Crystal, Case, Method, Remark, Result
bare Mo(110), "Mo(C6H6)2 adsorbed on a full inhibitor layer of aniline (bound by aniline → C6H6N* + ½ H2; 2.6 per nm²), less one molecule per cell,, 1.54 nm² cell, gas at 10 Pa", transition-state theory on rev-vdW-DF2//r²SCAN+rVV10, not checked against measurements; a structure isn't fully relaxed; with estimated vibrations, "log10 of the equilibrium fractional coverage by the intact molecule, ignoring reactions (250 °C) -0.1"
clean (110) facet of W, "bis(ethylbenzene)molybdenum adsorbed on a full inhibitor layer of aniline (bound by aniline → C6H6N* + ½ H2; 2.0 per nm²), 1.48 nm² cell, gas at 10 Pa", transition-state theory on rev-vdW-DF2//r²SCAN+rVV10, not checked against measurements; a structure isn't fully relaxed; with estimated vibrations, "log10 of the equilibrium fractional coverage by the intact molecule, ignoring reactions (250 °C) -5.7"
amorphous Al2O3 with 7.2 OH/nm², "WF6 adsorbed on a full inhibitor layer of acetic acid (bound by AcOH + OH* → C2H3O2* + H2O; 5.4 per nm²), 1.11 nm² cell, gas at 10 Pa", transition-state theory on rev-vdW-DF2//r²SCAN+rVV10, not checked against measurements; one patch of a glass that a learned potential made; the reference layer relaxed to a lower form; the slab has a lower form; with estimated vibrations, "log10 of the equilibrium fractional coverage by the intact molecule, ignoring reactions (400 °C) -12.4"
amorphous SiO2 with 4.1 OH/nm², "HfCl4 adsorbed on a full inhibitor layer of trimethoxy(phenyl)silane (bound by SiPh(OMe)3 + H* → SiC8H11O2* + CH4O; 2.1 per nm²), less one molecule per cell,, 1.45 nm² cell, gas at 10 Pa", transition-state theory on optB88-vdW//r²SCAN+rVV10, not checked against measurements; one patch of a glass that a learned potential made; the reference layer relaxed to a lower form; the slab has a lower form; with estimated vibrations, "log10 of the equilibrium fractional coverage by the intact molecule, ignoring reactions (250 °C) -0.1"
clean TiN (100) facet, "tricarbonyl(2,3-dimethylbutadiene)ruthenium adsorbed on a full inhibitor layer of butanethiol (bound by BuSH → C4H9S* + ½ H2; 5.6 per nm²), 1.78 nm² cell, gas at 10 Pa", transition-state theory on optB88-vdW//r²SCAN+rVV10, not checked against measurements; its electronic state is in doubt; the reference layer relaxed to a lower form; with estimated vibrations, "log10 of the equilibrium fractional coverage by the intact molecule, ignoring reactions (250 °C) -9.5"
amorphous HfO2 with 6.7 OH per nm², "tetrakis(dimethylamido)hafnium adsorbed on a full inhibitor layer of 3-hexyne (bound by hexyne + H* → C6H11*; 2.5 per nm²), 1.19 nm² cell, gas at 10 Pa", transition-state theory on rev-vdW-DF2//r²SCAN+rVV10, not checked against measurements; one patch of a glass that a learned potential made; with estimated vibrations, "log10 of the equilibrium fractional coverage by the intact molecule, ignoring reactions (250 °C) -9.6"
"AlN(0001), with NH2 on three in four of the top Al atoms and NH3 on the rest", "(cyclopentadienyl)trimethoxohafnium adsorbed, 1.00 nm² cell, gas at 10 Pa", transition-state theory on r²SCAN+rVV10, not checked against measurements; the polar slab has an unscreened field, "log10 of the equilibrium fractional coverage by the intact molecule, ignoring reactions (250 °C) -9.7"
amorphous Si3N4 with surface densities of 4.3 NH2 and 4.3 NH per nm², "MoF6 adsorbed, 1.16 nm² cell, gas at 10 Pa", transition-state theory on HSE06-D3(BJ)//r²SCAN+rVV10, not checked against measurements; one patch of a glass that a learned potential made; the slab has a lower form, "log10 of the equilibrium fractional coverage by the intact molecule, ignoring reactions (250 °C) -3.6"
"Co(0001), with a full layer of H in fcc hollows", "butanethiol adsorbed, 0.84 nm² cell, gas at 10 Pa", transition-state theory on optB88-vdW//r²SCAN+rVV10, not checked against measurements, "log10 of the equilibrium fractional coverage by the intact molecule, ignoring reactions (250 °C) -6.7"
amorphous TiO2 with 4.1 OH/nm², "TiCl4 adsorbed on a full inhibitor layer of bis(dimethylamino)dimethylsilane (bound by SiMe2(NMe2)2 + H* → SiC4H12N* + C2H7N; 2.0 per nm²), 1.46 nm² cell, gas at 10 Pa", transition-state theory on optB88-vdW//r²SCAN+rVV10, not checked against measurements; one patch of a glass that a learned potential made; with estimated vibrations, "log10 of the equilibrium fractional coverage by the intact molecule, ignoring reactions (250 °C) -5.9"
bare Cu(111), "bis(cyclopentadienyl)ruthenium adsorbed on a full inhibitor layer of butylphosphonic acid (bound by BuPO3H2 → PC4H10O3* + ½ H2; 5.4 per nm²), 1.48 nm² cell, gas at 10 Pa", transition-state theory on optB88-vdW//r²SCAN+rVV10, not checked against measurements; with estimated vibrations, "log10 of the equilibrium fractional coverage by the intact molecule, ignoring reactions (250 °C) -7.6"
wurtzite CoO(0001) with 5.7 bridging OH per nm² (a model of native cobalt oxide), "tetrakis(dimethylamido)hafnium adsorbed on a full inhibitor layer of butanethiol (bound by BuSH + OH* → C4H9S* + H2O; 5.7 per nm²), less one molecule per cell,, 1.40 nm² cell, gas at 10 Pa", transition-state theory on HSE06-D3(BJ)//r²SCAN+rVV10, not checked against measurements; with estimated vibrations, "log10 of the equilibrium fractional coverage by the intact molecule, ignoring reactions (250 °C) -10.5"
clean (0001) facet of Ru, "RuO4 adsorbed on a full inhibitor layer of pivalic acid (bound by tBuCOOH → C5H9O2* + ½ H2; 3.8 per nm²), less one molecule per cell,, 1.57 nm² cell, gas at 10 Pa", transition-state theory on rev-vdW-DF2//r²SCAN+rVV10, "not checked against measurements; the inhibitors move aside, over an unknown barrier; with estimated vibrations", "log10 of the equilibrium fractional coverage by the intact molecule, ignoring reactions (250 °C) 0.0"
hydroxylated m-ZrO2(-111) with 4.5 bridging OH/nm², "bis(ethylcyclopentadienyl)ruthenium adsorbed on a full inhibitor layer of ethanol (bound by EtOH + OH* → C2H5O* + H2O; 4.5 per nm²), less one molecule per cell,, 1.33 nm² cell, gas at 10 Pa", transition-state theory on HSE06-D3(BJ)//r²SCAN+rVV10, not checked against measurements; with estimated vibrations, "log10 of the equilibrium fractional coverage by the intact molecule, ignoring reactions (250 °C) -5.5"
amorphous Ta2O5 with 4.7 OH/nm², "tetrakis(dimethylamido)molybdenum adsorbed, 1.27 nm² cell, gas at 10 Pa", transition-state theory on HSE06-D3(BJ)//r²SCAN+rVV10, not checked against measurements; one patch of a glass that a learned potential made; the slab has a lower form, "log10 of the equilibrium fractional coverage by the intact molecule, ignoring reactions (250 °C) -7.9"
a-WO3 with 4.1 OH/nm² (W native oxide model), "MoO2Cl2 adsorbed on a full inhibitor layer of acetic acid (bound by AcOH + OH* → C2H3O2* + H2O; 3.4 per nm²), less one molecule per cell,, 1.46 nm² cell, gas at 10 Pa", transition-state theory on r²SCAN+rVV10, not checked against measurements; one patch of a glass that a learned potential made; with estimated vibrations, "log10 of the equilibrium fractional coverage by the intact molecule, ignoring reactions (400 °C) -7.5"
"amorphous MoO3 with an OH density of 4.1 nm⁻², as a model of native Mo oxide", "ethanol adsorbed, 1.46 nm² cell, gas at 10 Pa", transition-state theory on ωB97M-V//r²SCAN+rVV10, not checked against measurements; one patch of a glass that a learned potential made, "log10 of the equilibrium fractional coverage by the intact molecule, ignoring reactions (250 °C) -3.8"
Cu2O(100) with 5.6 bridging OH/nm² (model of native copper oxide), "MoCl5 adsorbed on a full inhibitor layer of butanethiol (bound by BuSH + OH* → C4H9S* + H2O; 5.6 per nm²), 1.43 nm² cell, gas at 10 Pa", transition-state theory on rev-vdW-DF2//r²SCAN+rVV10, "not checked against measurements; the adsorbed precursor is ionized, so this holds only at about one per cell; with estimated vibrations", "log10 of the equilibrium fractional coverage by the intact molecule, ignoring reactions (400 °C) -7.9"
bare C54-TiSi2(001), "bis(dimethylamino)dimethylsilane adsorbed, 1.57 nm² cell, gas at 10 Pa", transition-state theory on optB88-vdW//r²SCAN+rVV10, not checked against measurements; the slab has a lower form, "log10 of the equilibrium fractional coverage by the intact molecule, ignoring reactions (250 °C) -3.5"
amorphous InGaZnO4 with 6.9 OH per nm², "HfCl4 adsorbed on a full inhibitor layer of butanethiol (bound by BuSH + OH* → C4H9S* + H2O; 5.2 per nm²), less one molecule per cell,, 1.16 nm² cell, gas at 10 Pa", transition-state theory on HSE06-D3(BJ)//r²SCAN+rVV10, not checked against measurements; one patch of a glass that a learned potential made; the slab has a lower form; with estimated vibrations, "log10 of the equilibrium fractional coverage by the intact molecule, ignoring reactions (250 °C) -4.8"
Si(100)(2×1) saturated with one OH/H pair per dimer (all OH on one side of the row), "butanethiol adsorbed, 1.18 nm² cell, gas at 10 Pa", transition-state theory on rev-vdW-DF2//r²SCAN+rVV10, not checked against measurements, "log10 of the equilibrium fractional coverage by the intact molecule, ignoring reactions (250 °C) -8.3"
"amorphous Si2N2O with 1.7 NH2, 3.4 OH and 3.4 NH per nm²", "tricarbonyl(trimethylenemethane)ruthenium adsorbed on a full inhibitor layer of (dimethylamino)trimethylsilane (bound by SiMe3(NMe2) + H* → SiC3H9* + C2H7N; 2.5 per nm²), 1.18 nm² cell, gas at 10 Pa", transition-state theory on ωB97M-V//r²SCAN+rVV10, not checked against measurements; one patch of a glass that a learned potential made; the slab has a lower form; with estimated vibrations, "log10 of the equilibrium fractional coverage by the intact molecule, ignoring reactions (250 °C) -9.1"